At the DFT-PBE level, AgCu3O2 [Cmce] ((001) plane strained biaxially by +2%) shows a theoretical min. direct gap of 0.597 eV.
According to DFT (LDA), FePtPdNi [Pmmm] ((010) plane strained biaxially by +0.75%) has a near-Fermi-level density of states (DOS, window half-width ≈ 0.2 eV) of 0.955 states/eV per atom, a Fermi velocity averaged over the Fermi surface of 3.054 10⁵ m/s, a spin polarization around the Fermi energy of -57.55 %, a maximum spin magnetic moment on a single atom of 3.111 μ_B, a strain energy of 1.162 meV/atom and an average in-plane normal stress (+ tensile, − compressive) of 1.881 GPa.
According to LAK, CsBa2PBr2 [P-6m2] has an enthalpy of formation of -1.88 eV per atom.
At the DFT-PBEsol level, Ti2N2O [Cmc21] ((010) plane strained biaxially by -0.75%) shows a length of lattice vector a of 9.949 Å, a cell parameter along the b axis of 6.045 Å, a c-axis lattice parameter of 5.386 Å, a calculated density of 2.866 g/cc, a mean nearest-neighbour (NN) spacing of 1.841 Å and a minimum first-shell coordination distance d_min of O of 1.808 Å.
At the DFT (r2SCAN) level, Sc4InN5 [Immm] shows a mh* (harmonic average over directions) of 0.487 mₑ, a G_VRH of 146.2 GPa, a Young's modulus (Voigt–Reuss–Hill average) of 355.1 GPa, a VRH Poisson's ratio of 0.214 and a polycrystalline longitudinal sound velocity of 8.789 km/s.
At the DFT-PBE level, Al4P2AsSb [P-42m] shows a softest optical mode frequency at q = 0 (negative if unstable) of 86.98 cm⁻¹.
At the DFT-PBEsol level, VGeGa [Fdd2] shows an enthalpy of formation of -0.25 eV per atom.
According to PET-OMAD-S (machine-learned potential), VNbCN [P-6m2] has an enthalpy of formation of -0.74 eV per atom.
At the PET-MAD-S 1.6 (machine-learned potential) level, PbHgSe2 [P3m1] (remark: doubtful: it includes the strain energy of another functional's geometry) shows an enthalpy of formation of -0.34 eV per atom.
According to WC, CdZnO2 [P-4m2] (+1.5% shear deformation between [110] and [001]) (remark: doubtful: the gap is so narrow that the bands may be crossed or inverted) has a theoretical min. direct gap of 0.025 eV.
At the PBE0 level, AgNO2 [Imm2] shows a theoretical E_gap of 3.50 eV.
At the DFT (r2SCAN) level, PtNiGeSi [Pm] shows a near-Fermi-level density of states (DOS, window half-width ≈ 0.2 eV) of 0.340 states/eV per atom.
According to DFT (r2SCAN), Cs2PtC2 [P-3m1] (-1.5% biaxial strain in the (10-10) plane) has a strain energy of 6.452 meV/atom and an average in-plane normal stress (+ tensile, − compressive) of -2.341 GPa.
According to MACE-MPA-0 (machine-learned potential), GeSc2Te4 [I-4m2] ((001) plane strained biaxially by +2.4%) has a cell volume per atom of 30.7 A^3/atom.
At the hybrid DFT (HSE06) level, an isolated sheet of GaBCO (remark: doubtful) shows an electron affinity (EA) of 4.09 eV.
At the PBE+D3(BJ) level, HP3-SiS2 shows a C33 of 55.81 GPa and a C44 of 40.11 GPa.